Simulation summary

Calculations on rhombohedral Hf<sub>2</sub>CN (R-3m, no. 166) with rSCAN yield a density of states within about 0.2 eV of the Fermi level of 0.214 states/eV per atom and a mean Fermi velocity of 9.304 10⁵ m/s. With RPBE, we obtain for MgGa5P4 (R3m) a density of states within about 0.2 eV of the Fermi level of 0.287 states/eV per atom.